| compound | symmetry | case | functional | remark | result | measured |
|---|---|---|---|---|---|---|
| Y2Pd2SiTe | R3m | - | DFT-LDA | doubtful: the gap is so narrow that the bands may be inverted | directional harmonic mean hole mass ⟨1/m_h*⟩⁻¹ 0.245 m0 | - |
| Cs2SrV4O12 | P4/mmm | +3% uniaxial strain along [001], other dimensions held | DFT (PBEsol) | - | directional harmonic mean hole mass ⟨1/m_h*⟩⁻¹ 3.084 m0; E_strain 3.305 meV atom⁻¹; σ_uniaxial (tensile > 0) 2.143 GPa | - |
| BN | Fmm2 | +2.4% uniaxial strain along [100], other dimensions held | rev-vdW-DF2 | - | directional harmonic mean hole mass ⟨1/m_h*⟩⁻¹ 0.945 m0; E_strain 13.32 meV atom⁻¹; σ_uniaxial (tensile > 0) 19.75 GPa | - |
| In2Al3P2As3 | Imm2 | - | revPBE+D3(BJ) | - | directional harmonic mean hole mass ⟨1/m_h*⟩⁻¹ 0.223 m0 | - |
| InAl3P2As2 | Pmm2 | - | GLLB-SC | - | directional harmonic mean hole mass ⟨1/m_h*⟩⁻¹ 0.319 m0 | - |
| calcite-type scandium orthoborate | R-3c | +1% biaxial strain in the (11-20) plane | DFT (PBE) | doubtful | directional harmonic mean hole mass ⟨1/m_h*⟩⁻¹ 1.652 m0 | - |
| 8H-carborundum | P63mc | - | r2SCAN meta-GGA | - | directional harmonic mean hole mass ⟨1/m_h*⟩⁻¹ 0.604 m0 | SiC (6H, P63mc): hole mass = 1 m_e |
| ordered W0.75Mo0.25Te2 | P-6m2 | +3% biaxial strain in the (0001) plane | DFT-LDA | - | directional harmonic mean hole mass ⟨1/m_h*⟩⁻¹ 1.016 m0 | - |
| ScBi2FeO6 | R3 | -1% biaxial strain in the (0001) plane | DFT (PBEsol) | not the ground state; doubtful | directional harmonic mean hole mass ⟨1/m_h*⟩⁻¹ 2.847 m0 | - |
| lanthanum orthoniobate | Cmmm | - | DFT (PBE) | - | directional harmonic mean hole mass ⟨1/m_h*⟩⁻¹ 1.296 m0 | - |
| MgCd4ZnS6 | P3m1 | - | PW91 | - | directional harmonic mean hole mass ⟨1/m_h*⟩⁻¹ 0.463 m0 | - |
| HfGeO4 | P2/c | - | DFT-LDA | doubtful | directional harmonic mean hole mass ⟨1/m_h*⟩⁻¹ 2.419 m0 | - |